reaction Ru(dmpd)2* → Ru(CH3C(CH)CHC(CH2)CH3)(dmpd)* + H* on Ru(0001) precovered with 7.5 NH per nm², 1.59 nm² cell, dmpd: 2,4-dimethylpentadienyl by RPBE//rev-vdW-DF2 (remark: the barrier may be too high, as the path starts above the reactants' lowest state; the reactant is unbound in this method, so this means little) → activation energy from the adsorbed reactant 1.46 eV
dissociation of adsorbed MoO2Br2 into adsorbed MoO2Br and Br on CH3-precovered Mo(110) (7.1 CH3 per nm²), supercell area of 1.12 nm² by rev-vdW-DF2 (remark: this method missed its lab check on clean surfaces' barriers; only an estimate, as no saddle converged) → activation energy from the adsorbed reactant 0.60 eV, apparent activation barrier, referenced to the gas-phase reactant -2.47 eV, ΔEa,app (covered − clean), with gas-phase reference states 2.71 eV